{"compound": "NaGaO2", "space_group": "I-42d", "system": "-3% biaxial strain in the (100) plane, other dimensions held", "method": "HSE06+BSE", "real part of the complex refractive index at 589 nm with excitonic effects": 1.852}
{"compound": "LaHgHfP₃", "space_group": "P2₁/m", "method": "DFT (PBEsol)", "formation energy [eV per atom]": -0.9}
{"compound": "MgAlIn₂", "space_group": "I4̄m2", "system": "biaxially strained by -3% in the (001) plane", "method": "HSE06 hybrid DFT", "remark": "doubtful", "E_strain [meV atom⁻¹]": 13.70}
{"compound": "SrZnTeO5", "space_group": "C2/c", "method": "r2SCAN+D3(BJ)-ATM", "computed minimum direct band gap [eV]": 2.574}